Simulation summary

RhClI₂ (space group C2/m) was studied in r2SCAN+D3(BJ)-ATM (remark: doubtful), where its ε∞ (isotropic average) equals 6.712 and its polarization-averaged long-wavelength refractive index equals 2.591.
Within DFT (PBEsol), ordered In₀.₅Al₀.₅S (space group C2/c) (remark: doubtful) is found to have an ε∞ (isotropic average) of 9.778 and a polarization-averaged long-wavelength refractive index of 3.127.
Within DFT (PBEsol), BAsO₄ (boron arsenate) (space group F-43m) (lattice parameters set to BNbO₄ values) is found to have an ε∞ (isotropic average) of 3.095, a polarization-averaged long-wavelength refractive index of 1.759 and a Δn (ne − no) of 0.000. In the lab, unstrained BAsO4 (tetragonal, I-4) shows a refractive index of 1.68 (at 589 nm).
Within r2SCAN+D3(BJ), RbKSr₂Sb₂ (space group P4mm) is found to have an ε∞ (isotropic average) of 5.403 and a polarization-averaged long-wavelength refractive index of 2.324.
Within HLE16, K₂TeS₂ (space group Cmc2₁) is found to have an ε∞ (isotropic average) of 4.229 and a polarization-averaged long-wavelength refractive index of 2.057.
Within DFT (PBEsol), Sr2TlTaO6 (space group Fm-3m) is found to have an ε∞ (isotropic average) of 4.939, a polarization-averaged long-wavelength refractive index of 2.223 and a Δn (ne − no) of 0.000.
Ba₃As₂O₈ (space group R-3m) was studied in AK13, where its ε∞ (isotropic average) equals 3.109, its polarization-averaged long-wavelength refractive index equals 1.763 and its Δn (ne − no) equals 0.025.
Within DFT (r2SCAN), BaBi₂B₂O₇ (space group R32) is found to have an ε∞ (isotropic average) of 4.036, a polarization-averaged long-wavelength refractive index of 2.009 and a Δn (ne − no) of -0.258.
Within r2SCAN+D3(BJ), ZnHgTi₂O₆ (space group R3) (uniaxially strained by +2.4% along [0001]) is found to have an ε∞ (isotropic average) of 5.807, a polarization-averaged long-wavelength refractive index of 2.410 and a Δn (ne − no) of -0.158.
Within r2SCAN+D3(BJ), K₃Zn₂F₇ (space group I4/mmm) (biaxially strained by +1.6% in the (100) plane) is found to have an ε∞ (isotropic average) of 2.151 and a polarization-averaged long-wavelength refractive index of 1.467.
Within DFT (r2SCAN), Cs2ThBr6 (space group P-3m1) is found to have an ε∞ (isotropic average) of 3.015 and a polarization-averaged long-wavelength refractive index of 1.736.
Within DFT (PBEsol), Li₄RaSb₂ (space group R-3m) (remark: doubtful) is found to have an ε∞ (isotropic average) of 10.07 and a polarization-averaged long-wavelength refractive index of 3.174.
RbAgPbF6 (space group P312) was studied in DFT (PBEsol) (remark: doubtful), where its ε∞ (isotropic average) equals 2.377 and its polarization-averaged long-wavelength refractive index equals 1.542.
Within DFT (r2SCAN), RbAuSe₂ (space group P4/mbm) is found to have an ε∞ (isotropic average) of 6.702 and a polarization-averaged long-wavelength refractive index of 2.589.
HgCdC₄N₄S₄ (space group I-4) (uniaxially strained by +3% along [100]) was studied in r2SCAN+D4, where its ε∞ (isotropic average) equals 3.418 and its polarization-averaged long-wavelength refractive index equals 1.849. In experiments on unstrained HgCdC4N4S4 (I-4), the refractive index is 1.792 (at 530 nm, along c, 300 K).
MgCu2SiS2Se2 (space group C2) was studied in DFT (r2SCAN), where its ε∞ (isotropic average) equals 6.598 and its polarization-averaged long-wavelength refractive index equals 2.569.
Within DFT (PBEsol), Mg2AgInSe4 (space group I-42m) (+1.5% biaxial strain in the (100) plane) (remark: doubtful) is found to have an ε∞ (isotropic average) of 6.742 and a polarization-averaged long-wavelength refractive index of 2.596.
CaCu₂Se₂ (space group P-3m1) was studied in DFT (LDA) (remark: doubtful), where its ε∞ (isotropic average) equals 10.25 and its polarization-averaged long-wavelength refractive index equals 3.201.
Within r2SCAN+D3(BJ)-ATM, orthorhombic lanthanum yttrium oxide (biaxially strained by -1.2% in the (001) plane) is found to have an ε∞ (isotropic average) of 4.261 and a polarization-averaged long-wavelength refractive index of 2.064.
InGaSSe2 (space group Cc) was studied in DFT (r2SCAN), where its ε∞ (isotropic average) equals 6.307 and its polarization-averaged long-wavelength refractive index equals 2.511.
Within DFT (PBEsol), ordered Cd₀.₂₅Zn₀.₇₅Te (space group P-4m2) (biaxially strained by +0.8% in the (001) plane) (remark: doubtful) is found to have an ε∞ (isotropic average) of 9.130 and a polarization-averaged long-wavelength refractive index of 3.022.
Within HLE16, KSr₂Nb₃O₁₀ (space group P4/mmm) is found to have an ε∞ (isotropic average) of 4.259, a polarization-averaged long-wavelength refractive index of 2.064 and a Δn (ne − no) of -0.292.
Within DFT (r2SCAN), Li2LaAgI6 (space group P-3m1) is found to have an ε∞ (isotropic average) of 2.839, a polarization-averaged long-wavelength refractive index of 1.685 and a Δn (ne − no) of 0.069.
Within DFT (PBEsol), InGaZnO4 (space group R3m) (+1.5% uniaxial strain along [1-100]) (remark: doubtful) is found to have an ε∞ (isotropic average) of 4.646 and a polarization-averaged long-wavelength refractive index of 2.156. Measurements on unstrained InGaZnO4 (phase not stated) find an electronic permittivity of 3.6.
Within DFT (PBEsol), NbCoGe (space group F-43m) is found to have an ε∞ (isotropic average) of 22.55, a polarization-averaged long-wavelength refractive index of 4.749 and a Δn (ne − no) of 0.000.
Mg2VN3 (space group C2/c) was studied in DFT (PBEsol) (remark: doubtful), where its ε∞ (isotropic average) equals 9.042 and its polarization-averaged long-wavelength refractive index equals 3.007.
NaHF₂ (sodium bifluoride) (space group R-3m) was studied in DFT (PBEsol), where its ε∞ (isotropic average) equals 1.732, its polarization-averaged long-wavelength refractive index equals 1.316 and its Δn (ne − no) equals 0.074. Experiment gives NaHF2 (R-3m) a refractive index of 1.26 (at 589 nm, middle principal value).
Sc4N2O3 (space group C2/m) was studied in DFT (r2SCAN), where its ε∞ (isotropic average) equals 5.400 and its polarization-averaged long-wavelength refractive index equals 2.324.
Cu₂MgSiS₂Te₂ (space group Fmm2) was studied in DFT (PBEsol) (remark: doubtful), where its ε∞ (isotropic average) equals 9.169 and its polarization-averaged long-wavelength refractive index equals 3.028.
La₂YCuO₆ (space group P2/m) was studied in DFT (r2SCAN), where its ε∞ (isotropic average) equals 5.297 and its polarization-averaged long-wavelength refractive index equals 2.302.
SiMoO₅ (space group C2/c) was studied in DFT (PBEsol), where its ε∞ (isotropic average) equals 5.712 and its polarization-averaged long-wavelength refractive index equals 2.390.
B₂Al₂P₃As (space group P3m1) was studied in DFT (LDA) (remark: doubtful), where its ε∞ (isotropic average) equals 10.11 and its polarization-averaged long-wavelength refractive index equals 3.180.